formula  symmetry  functional  result
rhombohedral GeBi₂Po₄  R3̄m, #166  r2SCAN+rVV10  mean Bader basin volume V_Bader of Ge 22.4 Å³; mean Bader basin volume V_Bader of Bi 29.8 Å³; mean Bader basin volume V_Bader of Po 39.2 Å³
Heusler Ru₂TaAl  Fm3̄m, #225  DFT-r2SCAN  mean Bader basin volume V_Bader of Ru 19.9 Å³; mean Bader basin volume V_Bader of Ta 12.5 Å³; mean Bader basin volume V_Bader of Al 5.8 Å³
orthorhombic Y₆InAl₅  Immm, #71  DFT-r2SCAN  mean Bader basin volume V_Bader of Y 17.9 Å³; mean Bader basin volume V_Bader of In 31.8 Å³; mean Bader basin volume V_Bader of Al 29.6 Å³
rhombohedral YFe₂Ni  R3̄m, #166  DFT-r2SCAN  mean Bader basin volume V_Bader of Y 14.9 Å³; mean Bader basin volume V_Bader of Fe 15.4 Å³; mean Bader basin volume V_Bader of Ni 15.8 Å³
monoclinic LaBSe₃  P2₁/c, #14  DFT-r2SCAN  mean Bader basin volume V_Bader of La 22.1 Å³; mean Bader basin volume V_Bader of B 6.8 Å³; mean Bader basin volume V_Bader of Se 30.5 Å³
orthorhombic LaCrGeO₅  Pbam, #55  r2SCAN+U  mean Bader basin volume V_Bader of La 17.4 Å³; mean Bader basin volume V_Bader of Cr 7.6 Å³; mean Bader basin volume V_Bader of Ge 7.3 Å³; mean Bader basin volume V_Bader of O 12.7 Å³
cubic NaBaFeAmO₆  F4̄3m, #216  r2SCAN+U  mean Bader basin volume V_Bader of Na 9.5 Å³; mean Bader basin volume V_Bader of Ba 21.3 Å³; mean Bader basin volume V_Bader of Fe 7.3 Å³; mean Bader basin volume V_Bader of Am 13.5 Å³; mean Bader basin volume V_Bader of O 13.9 Å³
rhombohedral In₃Al₂F₉  R3̄c, #167  DFT-r2SCAN  mean Bader basin volume V_Bader of In 27.9 Å³; mean Bader basin volume V_Bader of Al 3.1 Å³; mean Bader basin volume V_Bader of F 14.7 Å³
hexagonal HfCu₂Zn₃  P6/mmm, #191  DFT-r2SCAN  mean Bader basin volume V_Bader of Hf 15.9 Å³; mean Bader basin volume V_Bader of Cu 14.0 Å³; mean Bader basin volume V_Bader of Zn 14.0 Å³
orthorhombic CaLaMn₂O₆  Pmn2₁, #31  r2SCAN+U  mean Bader basin volume V_Bader of Ca 11.5 Å³; mean Bader basin volume V_Bader of La 16.8 Å³; mean Bader basin volume V_Bader of Mn 6.9 Å³; mean Bader basin volume V_Bader of O 11.7 Å³
triclinic C₂₀H₁₂O₅W  P1̄, #2  r2SCAN+rVV10  mean Bader basin volume V_Bader of W 13.0 Å³; mean Bader basin volume V_Bader of H 6.7 Å³; mean Bader basin volume V_Bader of C 11.0 Å³; mean Bader basin volume V_Bader of O 18.8 Å³
tetragonal La₂Ni₃IrGa₄  P4̄m2, #115  DFT-r2SCAN  mean Bader basin volume V_Bader of La 20.9 Å³; mean Bader basin volume V_Bader of Ni 16.1 Å³; mean Bader basin volume V_Bader of Ir 22.7 Å³; mean Bader basin volume V_Bader of Ga 15.9 Å³
monoclinic Ta₂Nb₄C₃P₃  C2/c, #15  DFT-r2SCAN  mean Bader basin volume V_Bader of Ta 12.0 Å³; mean Bader basin volume V_Bader of Nb 12.1 Å³; mean Bader basin volume V_Bader of C 11.7 Å³; mean Bader basin volume V_Bader of P 18.6 Å³
BiFeO4  I41md  r2SCAN+U  mean Bader basin volume V_Bader of Bi 12.6 Å³; mean Bader basin volume V_Bader of Fe 7.8 Å³; mean Bader basin volume V_Bader of O 13.1 Å³
tetragonal Ca₂NiPt₃As₄  P4̄m2, #115  DFT-r2SCAN  mean Bader basin volume V_Bader of Ca 13.7 Å³; mean Bader basin volume V_Bader of Ni 14.6 Å³; mean Bader basin volume V_Bader of Pt 23.0 Å³; mean Bader basin volume V_Bader of As 18.8 Å³
cubic PdRh₂S₄  Fd3̄m, #227  DFT-r2SCAN  mean Bader basin volume V_Bader of Pd 19.8 Å³; mean Bader basin volume V_Bader of Rh 13.8 Å³; mean Bader basin volume V_Bader of S 18.5 Å³
tetragonal LaAu₂Zn₆  P4/mmm, #123  DFT-r2SCAN  mean Bader basin volume V_Bader of La 22.1 Å³; mean Bader basin volume V_Bader of Au 24.7 Å³; mean Bader basin volume V_Bader of Zn 14.9 Å³
Mg2SnO4  P4122  DFT-r2SCAN  mean Bader basin volume V_Bader of Mg 5.0 Å³; mean Bader basin volume V_Bader of Sn 9.8 Å³; mean Bader basin volume V_Bader of O 15.2 Å³
Y2Pt5Cu2Zn  P4/mbm  DFT-r2SCAN  mean Bader basin volume V_Bader of Y 13.6 Å³; mean Bader basin volume V_Bader of Pt 20.7 Å³; mean Bader basin volume V_Bader of Cu 11.1 Å³; mean Bader basin volume V_Bader of Zn 12.5 Å³
monoclinic CsRbAuAs  P2₁/m, #11  r2SCAN+rVV10  mean Bader basin volume V_Bader of Cs 37.1 Å³; mean Bader basin volume V_Bader of Rb 29.0 Å³; mean Bader basin volume V_Bader of Au 31.7 Å³; mean Bader basin volume V_Bader of As 37.0 Å³
orthorhombic Y₂ZrPd₃Al₃  Amm2, #38  DFT-r2SCAN  mean Bader basin volume V_Bader of Y 15.2 Å³; mean Bader basin volume V_Bader of Zr 15.2 Å³; mean Bader basin volume V_Bader of Pd 28.3 Å³; mean Bader basin volume V_Bader of Al 14.0 Å³
Ba2Pt6ZnP  R-3m  DFT-r2SCAN  mean Bader basin volume V_Bader of Ba 25.4 Å³; mean Bader basin volume V_Bader of Pt 22.3 Å³; mean Bader basin volume V_Bader of Zn 13.3 Å³; mean Bader basin volume V_Bader of P 13.3 Å³
monoclinic RhPt₂Bi₄  C2/m, #12  DFT-r2SCAN  mean Bader basin volume V_Bader of Rh 19.0 Å³; mean Bader basin volume V_Bader of Pt 23.6 Å³; mean Bader basin volume V_Bader of Bi 25.9 Å³
rhombohedral Na₃PdGa₃O₈  R3̄m, #166  DFT-r2SCAN  mean Bader basin volume V_Bader of Na 7.9 Å³; mean Bader basin volume V_Bader of Pd 10.9 Å³; mean Bader basin volume V_Bader of Ga 7.2 Å³; mean Bader basin volume V_Bader of O 13.6 Å³